Computed values

According to ωB97M-V/SMD//B3LYP-D4 with no outer waters, [TiO(C6H5NO2)(H2O)4]²⁺(aq) (distorted octahedral, singlet, ligand bound by 1 carboxyl O, protonated at ring N; ligand, in any protonation state: picolinate) has a Wiberg bond order from Ti to the ligand's carboxyl O of 0.50, a Wiberg bond order from Ti to oxo of 2.07, a lowest Wiberg bond order from Ti to water of 0.14 and a highest Wiberg bond order from Ti to water of 0.40.